DFT results

Within r²SCAN+rVV10, SiO2(100) [I-42d] with a BaSnO3(110) [Pm-3m] overlayer is found to have a work of separation (WoS) of 2.27 J/m² and an interface dipole of -0.53 eV.
Within r²SCAN+rVV10, Pnma Sr2Si(100) on I-42d SiO2(001) is found to have a work of separation (WoS) of 1.78 J/m² and an interface dipole of -0.79 eV.
TaAs(001) [I4_1md] with a TiTc(100) [Pm-3m] overlayer was studied in r²SCAN+rVV10, where its work of separation (WoS) equals 3.37 J/m² and its Φ(TiTc) − Φ(TaAs) equals -0.11 eV.
Within r²SCAN+rVV10, P4/nmm LaOCl(001) on P-62m CaAgP(10-10) is found to have a work of separation (WoS) of 0.66 J/m², a shortest interatomic distance across the interface of 2.72 Å and an interface dipole of 0.19 eV.
Within r²SCAN+rVV10, SrTiO3(100) [Pm-3m] with a Cu3NbS4(100) [P-43m] overlayer is found to have a work of separation (WoS) of 0.72 J/m² and an interface dipole of 1.95 eV.
Within r²SCAN+rVV10, HfO2(010) [Pbca] with a Bi2Ru2O7(100) [Fd-3m] overlayer (remark: this method failed a lab check: work of separation) is found to have a work of separation (WoS) of 1.50 J/m².
Within r²SCAN+rVV10, Y2Ge2O7(001) [P4_32_12] with a ZnSb2O6(100) [P4_2/mnm] overlayer is found to have a work of separation (WoS) of 1.72 J/m² and an interface dipole of 0.12 eV.
Within r²SCAN+rVV10, Ga2AsP(001) [P-4m2] [zincblende (100)] with a GaP(100) [F-43m] overlayer, coincidence cell 4 is found to have an interfacial separation energy per unit area of 2.61 J/m² and an interface dipole of 0.10 eV.
Within r²SCAN+rVV10, Ba3P14(011) [P2_1/c] with a CuAl(11-2) [C2/m] overlayer (remark: this method failed a lab check: work of separation) is found to have a work of separation (WoS) of 0.71 J/m².
Pm-3m ScPd3(110) on I41md NbP(001) was studied in r²SCAN+rVV10 (remark: the work of separation and contact potential missed their lab checks), where its work of separation (WoS) equals 2.77 J/m² and its Φ(ScPd3) − Φ(NbP) equals -0.07 eV.
Within r²SCAN+rVV10, Pn-3m SiC2N4(111) on R-3 Te4O9(0001) is found to have a work of separation (WoS) of 0.63 J/m².
Within r²SCAN+rVV10, Rh(111) in contact with α-silicon nitride-structured Si3N4(10−10) (remark: this method failed its lab check) is found to have an interfacial cleavage energy of 2.35 J/m², a work of adhesion (limited to the metal's work of cohesion) of 2.35 J/m² and a wetting angle of 97 deg.
Within r²SCAN+rVV10, SiO2(100) [I-42d] with a CaCl2(110) [Pnnm] overlayer is found to have a work of separation (WoS) of 0.60 J/m² and an interface dipole of 0.64 eV.
GaAs(100) [F-43m] with a Ga2AsP(001) [P-4m2] [zincblende (100)] overlayer, coincidence cell 2 was studied in r²SCAN+rVV10, where its interfacial separation energy per unit area equals 2.38 J/m² and its interface dipole equals 0.01 eV.
NaInSe2(10-14) [R-3m] with a Cu3NbSe4(100) [P-43m] overlayer was studied in r²SCAN+rVV10, where its work of separation (WoS) equals 0.52 J/m² and its interface dipole equals 0.59 eV.
Within r²SCAN+rVV10, AlSb(110) [F-43m] with a NbP(001) [I4_1md] overlayer (remark: this method failed a lab check: work of separation) is found to have a work of separation (WoS) of 1.00 J/m².
P63/mcm Ta5N6(0001) on P21/c La2Si2O7(001) was studied in r²SCAN+rVV10 (remark: this method failed a lab check: work of separation), where its work of separation (WoS) equals 1.83 J/m².
Si(111) [Fd-3m] with a TiO2(110) [P4_2/mnm] overlayer was studied in r²SCAN+rVV10, where its work of separation (WoS) equals 1.61 J/m² and its interface dipole equals 0.05 eV.
Within r²SCAN+rVV10, Mg4Nb2O9(0001) [P-3c1] with a CuS(0001) [P6_3/mmc] overlayer (remark: this method failed a lab check: work of separation) is found to have a work of separation (WoS) of 0.59 J/m².
Within r²SCAN+rVV10, Ni3Sn4(100) [C2/m] with a Ta3AlC2(0001) [P6_3/mmc] overlayer is found to have a work of separation (WoS) of 3.41 J/m² and a Φ(Ta3AlC2) − Φ(Ni3Sn4) of 0.54 eV.
Within r²SCAN+rVV10, P3121 GeO2(10-11) on P42/mnm TiO2(100) is found to have a work of separation (WoS) of 1.16 J/m² and an interface dipole of -0.17 eV.
Within r²SCAN+rVV10, Be(0001) [P6_3/mmc] with a Pt2Ge3(100) [Pnma] overlayer (remark: the work of separation and contact potential missed their lab checks) is found to have a work of separation (WoS) of 2.47 J/m² and a Φ(Pt2Ge3) − Φ(Be) of -0.84 eV.
Within r²SCAN+rVV10, K2PtCl4(201) [P4/mmm] with a Cu3TaTe4(110) [P-43m] overlayer is found to have a work of separation (WoS) of 0.35 J/m².
TaP(001) [I4_1md] with a CrO2(100) [P4_2/mnm] overlayer was studied in r²SCAN+rVV10 (remark: the work of separation and contact potential missed their lab checks), where its work of separation (WoS) equals 2.88 J/m².
Within r²SCAN+rVV10, BaTiO3(11-20) [R3m] with a Cu3VSe4(110) [P-43m] overlayer is found to have a work of separation (WoS) of 0.70 J/m² and an interface dipole of 1.82 eV.
CaAl4O7(11-1) [C2/c] with a Mg(0001) [P6_3/mmc] overlayer was studied in r²SCAN+rVV10 (remark: this method failed a lab check: work of separation), where its work of separation (WoS) equals 1.06 J/m².
Sr3P4(100) [Fdd2] with an AgCuS(010) [Cmcm] overlayer was studied in r²SCAN+rVV10, where its work of separation (WoS) equals 1.26 J/m² and its interface dipole equals 1.98 eV.
Sn(100) on Si3N4(10−10) (α-silicon nitride structure) was studied in r²SCAN+rVV10 (remark: this method failed its lab check), where its interfacial cleavage energy equals 1.36 J/m².
Hf2N2S(0001) [P-3m1] with a 6H SiC(0001)B overlayer was studied in r²SCAN+rVV10, where its work of separation (WoS) equals 1.42 J/m², its shortest interatomic distance across the interface equals 1.75 Å and its interface dipole equals 0.67 eV.
Within r²SCAN+rVV10, YSi2(001) [I4_1/amd] with an Ir3Ge7(100) [Im-3m] overlayer (remark: the work of separation and contact potential missed their lab checks) is found to have a work of separation (WoS) of 2.00 J/m² and a Φ(Ir3Ge7) − Φ(YSi2) of -0.15 eV.
Ga2AsP(001) [P-4m2] [zincblende (100)] with an AlP(100) [F-43m] overlayer, coincidence cell 4 was studied in r²SCAN+rVV10, where its interfacial separation energy per unit area equals 3.00 J/m².
Cu2CdGeSe4(103) [I-42m] with a TaN(10-10) [P-62m] overlayer was studied in r²SCAN+rVV10 (remark: this method failed a lab check: work of separation), where its work of separation (WoS) equals 2.12 J/m².